Computed values

Calculations on an In atom (bonded to 5 O at 2.01 to 2.18 Å) in amorphous InGaZnO4 (defect-free, quenched sample 1) with r²SCAN (remark: such values missed their lab check, which had only other elements; a learned potential made the glass) yield a quadrupole coupling C_Q of ¹¹⁵In of -188 MHz and a field-gradient asymmetry η of 0.79.